Ti(NMe2)4 adsorbed on β-Si3N4(0001) with 6.0 F and 6.0 NH per nm², coverage 0.67 per nm², intact
functional: r2SCAN+rVV10
surface deformation energy: 0.01 eV
E(adsorbate in adsorbed geometry) − E(relaxed free adsorbate): 0.03 eV
interaction energy between the deformed adsorbate and the deformed surface: -0.74 eV
nonlocal correlation contribution to the adsorption energy (dispersion): -0.54 eV